First-principles data

compound	case	theory	remark	bond length F-Al [Å]	bond length F-Al (to the adsorbate) [Å]
AlN(0001), with three F for every four top Al atoms	surface F atom (bonded to Al, and to Al of the adsorbate; 0.1 Å below the adsorbate-free surface's top heavy atom; one of 2 alike) beside intact adsorbed AlCl3, coverage 1.00 per nm²	r²SCAN+rVV10	the slab has an unscreened polarization field; partly dissociated, with a bond stretched by over 18%; at best metastable, as a reacted form is lower; a bond of the surface opens	1.78	1.76